DFT results

r2SCAN-D4//ωB97X-D3(BJ) predicts that the splitting of a free WS2 molecule into neutral WS and S fragments (remark: not checked against measurements; a ground state's spin is unsure) has a bond strength (BDE, 0 K) of 5.76 eV. PBE0-D3(BJ)//ωB97X-D3(BJ) predicts that P(NH2)(g) dissociating to P(g) and NH2(g) (remark: not checked against measurements; a ground state's spin is unsure) has a bond strength (BDE, 0 K) of 3.19 eV.